First-principles data

| compound | symmetry | system | method | result |
|---|---|---|---|---|
| Cu2CdGeSe2Te2 | Fmm2, #42 | -2.4% uniaxial strain along [100] | r2SCAN | lattice parameter along the a axis 8.246 Å; lattice constant b 8.492 Å; c lattice constant 11.70 Å; density 5.879 g/cc; mean nearest-neighbor separation 2.492 Å; minimum distance from Te to its nearest neighbors 2.549 Å |
| Eu3SnZnTe5 | R3m, #160 | - | PBEsol | lattice parameter along the a axis 4.399 Å; c lattice constant 54.51 Å; density 6.969 g/cc; mean nearest-neighbor separation 3.097 Å; minimum distance from Zn to its nearest neighbors 2.940 Å; d_max from Zn to its first coordination shell 2.947 Å |